DFT results

We ran LDA on TiHfSi₂ [Pmc2₁, No. 26] ((001) in-plane biaxial strain of +1.5%) and found that its lattice constant a is 3.720 Å, its lattice constant b is 10.25 Å, its lattice constant c is 6.548 Å, its density is 7.514 g/cm³, its mean distance to the nearest neighbour is 2.522 Å and its shortest distance from Hf to its first shell of neighbours is 2.635 Å.

We ran PBEsol on Cu₆Na₃K₃As₄ [Cm, No. 8] and found that its lattice constant a is 13.80 Å, its lattice constant b is 5.455 Å, its lattice constant c is 9.441 Å, its density is 4.163 g/cm³, its mean distance to the nearest neighbour is 2.680 Å and its β of the conventional cell is 103.2 °.

When NbRuO₄ [Cmmm, No. 65] ((100) in-plane biaxial strain of +2.4%) is calculated with PBEsol, the lattice constant a is 6.405 Å, the lattice constant b is 6.748 Å, the lattice constant c is 3.157 Å, the density is 6.279 g/cm³, the mean distance to the nearest neighbour is 2.006 Å and the shortest distance from Ru to its first shell of neighbours is 1.994 Å.

When Ni₂Pd [P6₃/mmc, No. 194] is calculated with PBEsol, the lattice constant a is 4.129 Å, the lattice constant c is 4.937 Å, the density is 10.20 g/cm³ and the mean distance to the nearest neighbour is 2.412 Å.

When CuNiMn₂Sb₂ [R3m, No. 160] is calculated with PBEsol, the lattice constant a is 4.177 Å, the lattice constant c is 20.48 Å, the density is 7.655 g/cm³, the mean distance to the nearest neighbour is 2.529 Å, the shortest distance from Sb to its first shell of neighbours is 2.521 Å and the longest distance from Sb to its first shell of neighbours is 2.951 Å.

When ZrHf₂GeO₈ [P2/m, No. 10] ((001) in-plane biaxial strain of -0.5%) is calculated with r²SCAN, the lattice constant a is 4.695 Å, the lattice constant b is 3.142 Å, the lattice constant c is 9.533 Å, the density is 7.662 g/cm³, the mean distance to the nearest neighbour is 1.996 Å and the shortest distance from Zr to its first shell of neighbours is 2.076 Å.

When a 2D sheet of BiSb₅Te₉ is calculated with PBE, the lattice constant a is 4.329 Å, the lattice constant b is 22.54 Å, the mean distance to the nearest neighbour is 3.052 Å, the height between the outermost atoms is 7.493 Å, the shortest distance from Te to its first shell of neighbours is 2.995 Å and the longest distance from Te to its first shell of neighbours is 3.255 Å.

When TiHfN₂ [P4/mmm, No. 123] is calculated with PBEsol, the lattice constant a is 3.095 Å, the lattice constant c is 4.362 Å, the density is 10.11 g/cm³ and the mean distance to the nearest neighbour is 2.181 Å.

We ran PBE on layered LiNiO2 [R-3m] (-1.5% biaxial strain in the (0001) plane) and found that its lattice constant a is 2.853 Å, its lattice constant c is 14.34 Å, its density is 4.814 g/cm³, its mean distance to the nearest neighbour is 2.000 Å, its shortest distance from O to its first shell of neighbours is 1.963 Å and its longest distance from O to its first shell of neighbours is 2.112 Å. In the lab, unstrained LiNiO2 (layered, R-3m) shows a density of 4.7 g/cm³. In the lab, unstrained LiNiO2 (layered, hexagonal, R-3m) shows a = 2.88, c = 14.18 Å.

We ran PBE on a sheet of Pt3GeSe4 and found that its lattice constant a is 6.714 Å, its mean distance to the nearest neighbour is 2.502 Å and its height between the outermost atoms is 2.143 Å.

When CuO [Fm3̄m, No. 225] (at 16 GPa) is calculated with PBEsol, the lattice constant a is 4.085 Å, the density is 7.751 g/cm³, the mean distance to the nearest neighbour is 2.042 Å, the shortest distance from O to its first shell of neighbours is 2.042 Å, the longest distance from O to its first shell of neighbours is 2.042 Å and the change in volume is -6.351 %. Experimentally, CuO (tenorite, C2/c) at ambient pressure has a density of 6.4 g/cm³.

When a 2D sheet of Bi₃SbTe₆ is calculated with PBE, the lattice constant a is 4.388 Å, the lattice constant b is 7.616 Å, the mean distance to the nearest neighbour is 3.078 Å, the height between the outermost atoms is 7.547 Å, the shortest distance from Te to its first shell of neighbours is 2.972 Å and the longest distance from Te to its first shell of neighbours is 3.301 Å.